DFT results

optB88-vdW//rev-vdW-DF2 gives Co(CH2CHCH2)(CO)3(ads) → Co(CH2CHCH2)(CO)2(ads) + CO(ads) on CoSi2(111) (Si termination, I precoverage 6.1 nm⁻²) (1.49 nm² cell) (remark: the same calculation in rev-vdW-DF2 missed its lab check on clean surfaces' barriers; the barrier may be far too high, as the path may not begin at the reactant's lowest pose; the layer rearranges into a higher form than its reference, and a lower one may exist; the search may have missed a lower arrangement of the layer; no saddle was found on the path) an energy of the proposed path's top above the adsorbed reactant of 1.16 eV and an energy of the proposed path's top relative to the gas-phase reactant of 0.56 eV.
HSE06 gives V_O–H complex near the a-HfO2/a-SiO2 interface (0.8 Å into the amorphous SiO2 from interface 1) (remark: one site in one model; the passivant doesn't stay bonded at the defect) a net spin moment (charge state +3) of 0.00 μB, a length of the H atom's shortest bond, to O (charge state +3) of 0.992 Å and an intrinsic atomic orbital (IAO) charge of the H atom (charge state +3) of 0.39 e.
r²SCAN+rVV10//rev-vdW-DF2 predicts that an adlayer of acac on Al/Cu-terminated η2-CuAl(001) (axes b < c < a) (1.48 nm² cell, acac: acetylacetonate) (remark: not checked against measurements) has a mean formation energy per adsorbate (0.7 per nm², against CH4(g), H2O(g) and H2(g)) of 3.45 eV, a mean formation energy per adsorbate (1.4 per nm², against CH4(g), H2O(g) and H2(g)) of 3.48 eV, a mean formation energy per adsorbate (2.0 per nm², against CH4(g), H2O(g) and H2(g)) of 3.52 eV, a mean formation energy per adsorbate (2.7 per nm², against CH4(g), H2O(g) and H2(g)) of 3.56 eV, a mean formation energy per adsorbate (3.4 per nm², against CH4(g), H2O(g) and H2(g)) of 3.78 eV and a mean formation energy per adsorbate (4.1 per nm², against CH4(g), H2O(g) and H2(g)) of 4.17 eV.
r²SCAN predicts that a freestanding (100) thin film (t = 1.35 nm) of HfN (Fm-3m, cubic) (6 atomic layers, 300 K, current along [011]) (remark: not checked against measurements) has a ballistic conductance per width (Fermi level shifted by -0.2 eV) of 15.8 G₀/nm, a ballistic conductance per width (Fermi level shifted by -0.1 eV) of 15.7 G₀/nm, a ballistic conductance per width (Fermi level shifted by +0.1 eV) of 16.0 G₀/nm and a ballistic conductance per width (Fermi level shifted by +0.2 eV) of 16.2 G₀/nm.
ωB97X-D3(BJ) gives the transition state for protolytic elimination of HI from TaI5 + (CH3)3CNH2 to form Ta((CH3)3CNH)I4 in the gas phase (singlet path) a magnitude of the imaginary frequency of 508 cm-1 and a total Hirshfeld charge on the first reactant's atoms of -0.02 e.
r²SCAN on r²SCAN+rVV10 geometries gives the reaction Ga-O + H2S → Ga-SH + H-O of one molecule with one Ga-O bond in Ga2O3 in non-crystalline form (at one 1.85 Å bond picked as typical, with the attacked Ga bonded to 5 O, and the leaving O to 2 Ga at an angle of 126° to the bond) (remark: the same calculation in r2SCAN+rVV10 missed its lab check on reaction energies; a learned potential made the glass; other bonds change too; the search is unsure in glasses with a metal; the attacked bond doesn't fully break) a reaction energy (from the free gas and the empty glass, negative if favourable) of 1.14 eV.
HSE06 predicts that C on O's site next to Y on Zr's site in monoclinic ZrO2 (P21/c) (in its lowest form at each charge) (remark: the supercell may bias an open shell's anisotropy; not checked against measurements) has a lowest principal value of the elastic dipole (positive if it expands the crystal) (charge +2, Fermi level at the valence band top) of 0.1 eV, a middle principal value of the elastic dipole (positive if it expands the crystal) (charge +2, Fermi level at the valence band top) of 10.3 eV and a highest principal value of the elastic dipole (positive if it expands the crystal) (charge +2, Fermi level at the valence band top) of 12.2 eV.
ωB97X-D3(BJ) gives the bimolecular gas-phase insertion step GeH2 + SiCl(CH3)3 → CH3Si(CH3)2GeH2Cl a reaction entropy at 298 K and 1 bar of -146.3 J/(mol K) and a zero-point contribution to the reaction enthalpy of 13.8 kJ/mol.